compound; system; functional; remark; ΔE_diss(0 K) [eV]
gas-phase dissociation In(acac)⁻ → In⁻ + acac; acac: acetylacetonato; ωB97M-V//ωB97X-D3(BJ); "not checked against measurements; an atom's spin-orbit lowering may be too small; the ion is at best metastable"; 3.60
gas-phase dissociation dmae⁺ (rearranged) → CH2NMe2⁺ + HCHO; parent molecule: 2-dimethylaminoethoxyl radical; ωB97M-V//ωB97X-D3(BJ); not checked against measurements; 0.85
gas-phase dissociation Ru(cod)(CO)3⁻ (rearranged) → Ru(CO)3⁻ + cod; cod: 1,5-cyclooctadiene; ωB97M-V//ωB97X-D3(BJ); not checked against measurements; 1.22
gas-phase dissociation AlH2(iPr)⁺ → AlH(iPr)⁺ + H; -; ωB97M-V//ωB97X-D3(BJ); not checked against measurements; 1.56